First-principles data

[rev-vdW-DF2//r2SCAN+rVV10] NH-terminated TiN(111) with NH at every N site of the next layer, reaction N-H* + Hf(NEtMe)4 → N-Hf(NEtMe)3* + HNEtMe (first ligand exchange), 0.93 nm² simulation cell (remark: r2SCAN+rVV10 missed its lab check on barriers; crowded by its periodic images; includes a rearrangement after desorption): overall activation energy, largest rise from any state to a later one, with desorption included = 1.15 eV